Crystal  Symmetry  Case  Method  Remark  Result
trigonal HfZr2SiC4  P3m1  (11-20)-plane biaxial strain: +1.5%, cell clamped out of plane  DD-r2SCANH  -  calculated smallest valence-to-conduction band gap at the same k-point 1.653 eV
MoCuZn  P4mm  -  HSE  -  volume per atom 13.8 Å³ per atom
tetragonal Ti2Pt2InBi  I-42d  -  GGA-PBEsol  -  directionally averaged hole effective mass (harmonic mean) 0.736 m₀; Hill-averaged shear modulus GH 48.18 GPa; Hill-averaged Young's modulus 129.3 GPa; elastic stiffness constant C11 192.1 GPa; elastic stiffness constant C12 109.8 GPa; elastic stiffness constant C13 108.2 GPa
tetragonal Rh3Sn  I4/mmm  biaxially strained by -2% in the (100) plane  r²SCAN  -  lowest q = 0 optical phonon frequency ν_opt (minus sign if imaginary) 140.2 cm-1
ZnSnS3  R-3  -  HSE06+D3(BJ)  -  volume per atom 20.3 Å³ per atom
rhombohedral Ge5S4Se  R-3m  -  vdW-DF-cx  -  volume per atom 20.0 Å³ per atom
cubic Cd6HfO8  Fm-3m  -  evGW0@r2SCAN  -  calculated band gap 1.32 eV
monoclinic Ba2Y2O5  C2/m  -  BEEF-vdW  -  transverse wave speed cT in a polycrystalline solid 2.665 km/s; elastic-constant Debye temperature TD 339.7 K
tetragonal ZrTi2PdO  I4/mcm  -  SevenNet-l3i5 (machine-learned potential)  -  ΔEf -1.33 eV per atom
WMoPtAl  F-43m  -  DFT-LDA  -  volume per atom 14.8 Å³ per atom
tetragonal CsKLi2Te2  P4mm  -  GGA-PBEsol  -  elastic-constant Debye temperature TD 164.5 K
tetragonal RuRh2Pt  I-4m2  -  PET-OMat-S (machine-learned potential)  -  lowest q = 0 optical phonon frequency ν_opt (minus sign if imaginary) 148.5 cm-1
tetragonal Ba3In2O6  I4/mmm  +1% strain applied along the [110] axis  GGA-PBEsol  -  lowest q = 0 optical phonon frequency ν_opt (minus sign if imaginary) 52.03 cm-1; relative permittivity εr (electronic contribution, averaged over directions) 4.823; static refractive index n(0) averaged over directions 2.196
orthorhombic TlIn3Br4  Cmmm  -  r2SCAN+SOC  -  ΔEf -0.84 eV per atom
tetragonal Pt3Ni2In  P4/mmm  -  GGA-PBEsol  -  transverse wave speed cT in a polycrystalline solid 1.777 km/s; elastic-constant Debye temperature TD 247.0 K
tetragonal WPtAg  P4/nmm  -  r²SCAN  -  calculated band gap 0.00 eV
cubic Mg2AlNbO6  Fm-3m  -  evGW0@r2SCAN  -  photon energy at which the absorption coefficient reaches 10 μm⁻¹ 4.891 eV; reflectance (589 nm) 12.22 %; optical constant n at 589 nm 2.075; 589 nm extinction coefficient 0.000; optical constant n at 193 nm 1.722; 193 nm extinction coefficient 1.677
K2TlAsCl6  R3  -  GGA-PBEsol  -  volume per atom 30.6 Å³ per atom
rhombohedral Zn4S3Te  R3m  -  r2SCAN+SOC  -  calculated smallest valence-to-conduction band gap at the same k-point 0.430 eV
orthorhombic TiPt  Cmcm  -  GGA-PBEsol  -  a 2.824 Å; b 9.982 Å; c lattice constant 4.397 Å; calculated density 13.02 g/cc; mean nearest-neighbor separation 2.588 Å
orthorhombic HfSn2GeO8  Imm2  -  GGA-PBEsol  -  bulk modulus K 205 GPa
orthorhombic Rb2IBrF2  Cmcm  -  HISS  -  calculated band gap 3.63 eV
trigonal RaPbSO6  P312  -  PET-MAD-S 1.6 (machine-learned potential)  -  lowest q = 0 optical phonon frequency ν_opt (minus sign if imaginary) 58.76 cm-1
orthorhombic Mg2Cd2Se3S  Pmm2  -  PET-OMat-S (machine-learned potential)  -  volume per atom 21.7 Å³ per atom
orthorhombic NbAu5  Cmmm  -2.4% strain applied along the [001] axis  optB88-vdW  -  density of states within about 0.2 eV of the Fermi energy 0.862 states/eV per atom; energy difference ΔE with respect to the unstrained lattice 1.050 meV/atom; longitudinal stress in uniaxial tension (+) or compression (−) -0.890 GPa
NaAuTe  F-43m  -  GGA-PBEsol  without LO-TO splitting  highest optical phonon frequency at Γ 196 cm-1
tetragonal MgZn4Te5  I-4m2  -  GGA-PBEsol  -  lowest q = 0 optical phonon frequency ν_opt (minus sign if imaginary) 35.59 cm-1; relative permittivity εr (electronic contribution, averaged over directions) 8.248; static refractive index n(0) averaged over directions 2.872
Na2TlInI4  P2/m  -  WC  -  calculated band gap 2.27 eV
rhombohedral Cd4ZnTe5  R3m  -  MACE-MPA-0+D3(BJ) (machine-learned potential)  -  Hill-averaged shear modulus GH 11.63 GPa; Hill-averaged Young's modulus 31.89 GPa; elastic stiffness constant C11 60.90 GPa; elastic stiffness constant C12 32.29 GPa; elastic stiffness constant C13 28.51 GPa; elastic stiffness constant C33 69.64 GPa
Ta2Li  P21/m  at 5 GPa  GGA-PBEsol  -  lowest q = 0 optical phonon frequency ν_opt (minus sign if imaginary) 56.04 cm-1
tetragonal Li2LaAlO4  I-42m  biaxially strained by +2.4% in the (110) plane  optB88-vdW  -  calculated band gap 4.45 eV
wurtzite BeS  -  under 1.5 GPa pressure  PET-OMat-S (machine-learned potential)  without LO-TO splitting  highest optical phonon frequency at Γ 613 cm-1